Calculated properties

Task: estimate the r2SCAN+rVV10 result for CuSiO3 (Pmma).
Answer: ΔHf -2.1 eV/atom

Task: estimate the r²SCAN result for Mg8Ni7RuRh8In8 (I-4m2).
Answer: ΔHf -0.4 eV/atom

Q: What does HSE06 give for CrO6ScV2 (No. 146)?
A: The ΔHf is -2.9 eV/atom.

Task: estimate the r²SCAN result for Be3TaN3 (P-6m2).
Answer: ΔHf -1.2 eV/atom

Q: What does r2SCAN+U give for GeO6V2 (No. 12)?
A: The ΔHf is -2.2 eV/atom.

Q: What does r2SCAN+rVV10 give for InTe (R-3m)?
A: The ΔHf is -0.4 eV/atom.
Measurements on InTe (I4/mcm) find a formation enthalpy of -17.2 kcal/mol (298 K).

Q: What does r2SCANh give for AcBi12O36Sc11 (No. 1)?
A: The ΔHf is -2.5 eV/atom.

Task: estimate the r²SCAN result for InLuPt2 (No. 194).
Answer: ΔHf -1.1 eV/atom

Q: What does r²SCAN give for KSbO3-type Bi3Mn3O11?
A: The ΔHf is -1.7 eV/atom.

Q: What does r²SCAN give for MoS2Se2Ta (No. 13)?
A: The ΔHf is -1.0 eV/atom.

Task: estimate the HSE06+D3 result for Mg4CdTe5 (Cm).
Answer: ΔHf -0.9 eV/atom

Task: estimate the r²SCAN result for As4Co2CsLaNi2 (No. 115).
Answer: ΔHf -0.6 eV/atom

Q: What does r²SCAN give for Ni28Pt4Ge30BAs (P1)?
A: The ΔHf is -0.3 eV/atom.

Q: What does r²SCAN give for B2CaCsNa2Pt6 (No. 191)?
A: The ΔHf is -0.5 eV/atom.

Q: What does r2SCAN+rVV10 give for defect chalcopyrite ZnGa2Se4 (I-4)?
A: The ΔHf is -0.8 eV/atom.

Task: estimate the r²SCAN result for GeOs5Ti4 (No. 166).
Answer: ΔHf -0.7 eV/atom